{"compound": "Be₁₇Hf₂", "space_group": "No. 166", "system": "r2SCAN structure", "method": "LAK + Boltzmann transport with a constant relaxation time", "remark": "the same calculation in r2SCAN missed its lab check on Hall coefficients for a constant mean free path", "ordinary low-field Hall coefficient RH for B ∥ a at 295 K (negative for electrons) [×10⁻¹⁰ m³/C]": 3.35, "weak-field ordinary Hall constant at 295 K for a c-axis field (positive if hole-like) [×10⁻¹⁰ m³/C]": 2.13, "orientationally averaged weak-field ordinary Hall coefficient at 295 K [×10⁻¹⁰ m³/C]": 2.94}
{"compound": "Si", "system": "nitrogen at an interstitial site (Nᵢ), charge 0, spin 1/2, about Cs symmetry, nucleus: Si with 4 Si at 2.37 to 2.46 Å, 3.29 Å from the atom with the most spin", "method": "HSE06", "remark": "the isotropic part lacks core polarization", "isotropic hyperfine interaction with the ²⁹Si nucleus [MHz]": -95.0, "silicon-29 dipolar hyperfine coupling constant (A∥ − A_iso)/2 [MHz]": 3.92}
{"compound": "adsorbate-free Nb(110)", "system": "reaction MoO2Cl2 → MoO2Cl* + Cl* (dissociative adsorption), 1.23 nm² cell", "method": "r2SCAN+rVV10", "remark": "not checked against measurements; other bonds change too", "reaction energy relative to the separated reactants [eV]": -6.93}
{"compound": "gaseous WO2Br2⁺", "system": "doublet, cation of: dibromodioxotungsten", "method": "ωB97X-D3(BJ)", "Hirshfeld charge of the tungsten atom [e]": 0.83, "minimum Hirshfeld charge on a single O atom [e]": -0.13, "most positive Hirshfeld charge on a single O atom [e]": -0.03, "Hirshfeld (stockholder) charge of each Br atom [e]": 0.16, "Hirshfeld ρs(W)": -0.10, "lowest Hirshfeld spin population among the oxygen atoms": 0.25}
{"compound": "fluorinated wurtzite ZnO(0001), with 5.6 bridging F per nm², after adsorbing 3.7 HF per nm²", "system": "1.08 nm² cell", "method": "r2SCAN+rVV10", "remark": "a rebuilt layer, which a real surface needn't reach; from a provisional projection; the polar slab has an unscreened field", "bond-averaged ICOHP before surface treatment for the retained back bonds to zinc of a raised surface oxygen atom binding 1 added H [eV]": -2.02, "avg. intact O-Zn back-bond ICOHP (after modification, lifted surface O bonded to 1 added H) [eV]": -1.71}
{"compound": "near-interface oxygen vacancy in a-HfO₂/a-InGaZnO₄", "system": "1.5 Å into the amorphous HfO2 from interface 2, total charge 0, reaction: the O vacancy + H2 → 2 H on its cations", "method": "r²SCAN", "remark": "one path at one site in one model; the reactants have a lower arrangement; not checked against measurements", "relative energy of the initial state (zero: separated neutral site and H₂ gas molecule) [eV]": 0.72}
{"compound": "Hf₀.₅Zr₀.₅O₂:Yb (Pca2₁, 12.5% cation-site substitution, 3.12% of O sites vacant for charge balance)", "system": "stress-free, one quasi-random Hf14Zr14Yb4O62 cell, uniform polarization reversal with the polar and spacer layers swapping roles", "method": "PBEsol", "remark": "the same calculation in r2SCAN+rVV10 missed its lab check; real films switch at far lower fields", "ideal coercive field from the steepest point of the switching energy profile, forward [MV/cm]": 5.9, "ideal coercive field from the steepest point of the switching energy profile, backward [MV/cm]": 2.7}
{"compound": "Ru(0001) surface with a 1/4 ML p(2×2) oxygen adlayer in hcp hollow sites", "system": "surface Ru atom (bonded to O and 9 Ru, and to C of the adsorbate; 1.1 Å below the adsorbate-free surface's top heavy atom; one of 2 alike) beside intact adsorbed CH2, coverage 0.99 per nm²", "method": "r2SCAN ΔSCF on r2SCAN+rVV10 geometries", "Ru 3d5/2 core-electron binding energy (CEBE) from EF on a scale anchored to one measured line [eV]": 280.13, "Ru 3d5/2 core-level shift with respect to the substrate line [eV]": 0.14, "initial-state Ru 3d5/2 chemical shift referenced to the substrate signal [eV]": 0.15, "final-state component of the Ru 3d5/2 CLS (referenced to the substrate line) [eV]": -0.01}
{"compound": "gas-phase reaction Sn(OiPr)4 + HF → SnF(OiPr)3 + iPrOH", "method": "transition-state theory on r2SCAN-D4//PBE0-D3(BJ)", "remark": "not checked against measurements; the saddle lies below the separated products; the reactants first form a complex; the barrier from the reactants' complex may be much higher; at the collision or kT/h limit", "log10 k_eff (s⁻¹) per molecule at 100 Pa co-reactant pressure and 200 °C": 6.9, "log10 k_eff (s⁻¹) per molecule at 100 Pa co-reactant pressure and 300 °C": 6.9}
{"compound": "bare Cu(111) substrate", "system": "ordered monolayer of the amine C8H19N (R-NH2 → RNH2*, R = octyl)", "method": "rev-vdW-DF2", "remark": "not checked against measurements; a small difference, which magnifies errors", "ΔE_rxn per additional molecule for a coverage change from 3.64 to 4.55 nm⁻² (exothermic if negative) [eV]": -1.0}
{"compound": "bare NiSi(010), in the setting Pnma, whose b is the shortest axis", "system": "surface Si atom (bonded to H, 4 Ni and Si; 0.2 Å above the adsorbate-free surface's top heavy atom) beside adsorbed atomic H, coverage 0.89 per nm²", "method": "RPBE ΔSCF on r2SCAN+rVV10 geometries", "remark": "its lab check passed, but had no case like this; the thin slab distorts; the surface is metastable, as it has a lower form", "Si 2p3/2 core-electron binding energy (CEBE) from EF on a scale anchored to one measured line [eV]": 99.25, "Si 2p3/2 core-level shift with respect to the substrate line [eV]": -0.43}
{"compound": "W", "space_group": "Im-3m", "system": "Zn migration by the vacancy mechanism, path: the lowest for long-range travel, on W's site, paired with a vacancy of W", "method": "PBEsol", "diffusion barrier [eV]": 1.88}
{"compound": "an O dangling bond (backed by one Ge) near the interface of GeO2 on Ge(001)", "system": "5.0 Å into the amorphous GeO2 from interface 2, total charge 0, reaction: O-H → bare O + H on a nearby anion", "method": "HISS", "remark": "one path at one site in one model; not checked against measurements", "forward activation energy [eV]": 2.17, "reverse energy barrier [eV]": 0.22, "energy difference between final and initial states, E_f − Ei [eV]": 1.95}
{"compound": "electron-induced heterolytic cleavage RuCl₄ → RuCl₃⁺ + Cl⁻ in the gas phase", "method": "CCSD(T)//ωB97X-D3(BJ)", "remark": "not checked against measurements; a ground state's spin is unsure", "minimum energy thermochemically required for the reaction at 0 K [eV]": 8.39}
{"compound": "the aqueous cleavage of the Si-Si bond of Si(OH)3-SiH2OH (a cluster model of silicon) by HF2⁻", "system": "3 further explicit waters, etchant at 1 mol/L, associative path", "method": "PBE0-D3(BJ)/SMD//B3LYP-D4", "remark": "this method missed its lab check", "maximum Gibbs energy rise from the reactants or any minimum to a later transition state at 25 °C [kJ mol⁻¹]": 67.7, "log10 k (Eyring, per bond, k in s⁻¹, 25 °C, 1 M etchant)": 0.9}
{"compound": "H-free amorphous silicon oxycarbide with 9 at.% C (Si₄₂C₁₀O₆₄ model)", "system": "one Cl2 molecule, at one cell's bottleneck, in a ring of 10 Si, 1 C and 9 O atoms, centred 2.39 Å from the nearest atom of the undisturbed glass, closest contact Cl to O 2.62 Å", "method": "transition-state theory on r2SCAN+rVV10", "remark": "not checked against measurements; the glass is a bond-switching model; for the intact gas, which may also react with the glass; uncertain by an order of magnitude or more; a real film may be far more permeable", "decadic logarithm of the gas permeability coefficient in mol·m⁻¹·s⁻¹·Pa⁻¹ for that cell at infinite dilution and 200 °C": -26.4, "decadic logarithm of the gas permeability coefficient in mol·m⁻¹·s⁻¹·Pa⁻¹ for that cell at infinite dilution and 400 °C": -23.2, "decadic logarithm of the gas permeability coefficient in mol·m⁻¹·s⁻¹·Pa⁻¹ for that cell at infinite dilution and 900 °C": -19.8}
{"compound": "orthorhombic antipolar ZrO₂ (space group No. 61, Pbca) containing calcium on 3.12% of its cation sites and charge-balancing oxygen vacancies on 1.56% of its O sites", "system": "clamped to the polar phase's (111) plane at 0% biaxial strain, in its own lowest orientation, one quasi-random Zr31CaO63 cell", "method": "r2SCAN+rVV10", "Q_Bader(Ca), mean [e]": 1.58, "Q_Bader(Zr), mean [e]": 2.69, "Q_Bader(O), mean [e]": -1.35}
{"compound": "clean TiC(100) surface", "method": "RPBE ΔSCF on r2SCAN+rVV10 geometries", "remark": "its lab check passed, but had no case like this; its calibration, in a metal, may not carry over", "bulk Ti 2p3/2 BE (interior line, vs. EF, calibrated to one measured peak) [eV]": 454.32}
{"compound": "alpha-quartz SiO2", "space_group": "P3221", "system": "As on Si's site next to Ga on Si's site, charge 0, atom: As with 4 O at 1.65 to 1.70 Å, part of the defect", "method": "r²SCAN", "net Bader charge on As in the ground state [e]": 2.81}
{"compound": "electron ionization of gaseous CuCl with loss of a neutral chlorine atom to leave Cu⁺ + 2e⁻", "method": "CCSD(T)//ωB97X-D3(BJ)", "remark": "not checked against measurements", "minimum energy thermochemically required for the reaction at 0 K [eV]": 11.48}
{"compound": "bare C54-TiSi2(001)", "system": "Cl atom (bonded to Si; one of 2 alike) of intact adsorbed SiH2Cl2, coverage 0.64 per nm²", "method": "RPBE ΔSCF on r2SCAN+rVV10 geometries", "remark": "its lab check passed, but had no case like this; the thin slab distorts; the surface is metastable, as it has a lower form; at best metastable, as a reacted form is lower", "Cl 2p3/2 core-electron binding energy (CEBE) from EF on a scale anchored to one measured line [eV]": 198.81}
{"compound": "Y-doped tetragonal (P42/nmc) ZrO₂ with Y on 12.5% of cation sites and compensating vacancies on 3.12% of O sites", "system": "clamped to the polar phase's (111) plane at 0% biaxial strain, in its own lowest orientation, one quasi-random Zr28Y4O62 cell", "method": "r2SCAN+rVV10", "remark": "the tetragonal cell is distorted, and is tetragonal only on average", "Q_Bader(Y), mean [e]": 2.27, "Q_Bader(Zr), mean [e]": 2.69, "Q_Bader(O), mean [e]": -1.36}
{"compound": "Al₀.₂₅Ga₀.₇₅N with Si₃N₄ films on its polar faces", "system": "Si atom (bonded to 4 N at 1.70 to 1.88 Å; 2.8 Å from the defect's centre; 2.2 Å into the amorphous Si3N4 from the interface at the metal face (0001) of Al0.25Ga0.75N) at an N dangling bond (backed by two Si) (charge 0; spin moment 1 μB; 3.3 Å into the amorphous Si3N4 from the interface at the metal face (0001) of Al0.25Ga0.75N) in a stack", "method": "HSE06 ΔSCF", "remark": "atoms' shifts narrowly missed their lab check; one small model of the interface; the mean of any spin-split line; the frozen core made Si's shifts 12% too large in test molecules", "Si 2p CLS vs. the same atom with the defect absent [eV]": 0.03}
{"compound": "gas-phase reaction BHBr2 → BBr + HBr", "method": "optB88-vdW//ωB97M-V", "remark": "the same calculation in ωB97M-V missed its lab check on main-group barriers; the saddle lies below the separated products", "activation enthalpy at 298 K (one step) [kJ mol⁻¹]": 299.2}
{"compound": "clean TiN(100) surface", "system": "surface Ti atom (bonded to 5 N, and to O of the adsorbate; 0.1 Å below the adsorbate-free surface's top heavy atom) beside intact adsorbed EtOH, coverage 0.86 per nm²", "method": "r2SCAN ΔSCF on r2SCAN+rVV10 geometries", "remark": "its lab check passed, but had no case like this; its calibration, in a metal, may not carry over", "Ti 2p3/2 core-electron binding energy (CEBE) from EF on a scale anchored to one measured line [eV]": 454.89}
{"compound": "4H polytype of SiC (P6₃mc) with indium substituted for 2.08% of its carbon atoms (1.0×10²¹ dopants per cm³)", "system": "periodic array of neutral dopants, site beside 4 Si (hexagonal), at the undoped r2SCAN lattice, site symmetry 3m, no spin-orbit coupling", "method": "HSE06 on r2SCAN geometries", "remark": "not checked against measurements; another form is close in energy, and other methods may prefer it", "calculated mean energy of the majority-spin In p level in the gap (above the valence band edge) [eV]": 1.36, "calculated bottom of the majority-spin In p level in the gap (above the valence band edge) [eV]": 1.25, "calculated top of the majority-spin In p level in the gap (above the valence band edge) [eV]": 1.47, "majority-spin In p gap-state occupancy [%]": 100, "share on In of the majority-spin In p level in the gap [%]": 31}
{"compound": "vacant O site near the boundary between a nitrided SiO₂ film and the polar faces of the 4H polytype of SiC", "system": "3.4 Å into the amorphous SiO2 from interface 2, the C face, (000-1), of 4H-SiC against nitrided SiO2, at a site bonded to 2 Si", "method": "HISS", "remark": "one site in one model; shallow levels aren't counted", "equilibrium defect charge for any Fermi-level position in the band gap of 4H-SiC [e]": 0.00}
{"compound": "Ca+Ti co-substituted GaN in the zinc blende structure (cation site fractions: Ca 16.7%, Ti 16.7%)", "system": "stress-free, one quasi-random Ga32Ca8Ti8N48 cell", "method": "r²SCAN", "remark": "not checked against measurements", "ΔE vs. wurtzite (B4) [meV per formula unit]": 44.7}
{"compound": "amorphous HfO2 with 6.7 OH per nm²", "system": "reaction [C6H6N]* + Ru(EtCp)2 → EtCp* + [C6H6N]Ru(EtCp) (Ru(EtCp)2 = bis(ethylcyclopentadienyl)ruthenium) at a full inhibitor layer of aniline (bound by aniline + OH* → C6H6N* + H2O; 4.2 per nm²), 1.19 nm² cell, gas at 10 Pa", "method": "transition-state theory on HSE06-D3(BJ)//r2SCAN+rVV10", "remark": "not checked against measurements; from a constrained structure, not a true saddle; one patch of a glass that a learned potential made; with estimated vibrations", "common logarithm of the forward reaction rate coefficient (per second, from the adsorbed state) at 250 °C": -45.8}
{"compound": "AlB2-type MgB2", "space_group": "P6/mmm", "method": "r2SCAN with spin–orbit coupling", "remark": "not checked against measurements", "spin-summed Fermi surface area [Å⁻²]": 33.0, "mean Fermi velocity vF [×10⁵ m/s]": 9.59, "N(EF) [states/(eV atom)]": 0.218}
{"compound": "a-InGaZnO₄ at a low density of 5.24 g/cm³", "system": "In atom (bonded to 4 O; to 5 O without the defect; 2.28 Å from the defect) at an O vacancy (charge 0; the missing O was bonded to 1 In, 1 Ga and 1 Zn; nearest metals Ga at 1.5 Å, Zn at 1.7 Å, In at 2.3 Å, Zn at 3.0 Å and Zn at 3.2 Å)", "method": "HSE06 on r2SCAN geometries", "remark": "such values missed their lab check, which had only other elements; a learned potential made the glass; the structure isn't a minimum in HSE06", "¹¹⁵In nuclear quadrupole coupling constant (C_Q) [MHz]": 410}
{"compound": "SnF₄(001) surface", "system": "reaction Sn* + 4 F* + HCOOH(g) → Sn vacancy + SnF3(HCOO)(g) + HF(g) at a top Sn atom (originally bonded to 6 F), 1.65 nm² cell", "method": "rev-vdW-DF2//r2SCAN+rVV10", "remark": "r2SCAN+rVV10 missed its lab check on which materials etch", "energy change of the overall reaction per etched atom [eV]": 3.10}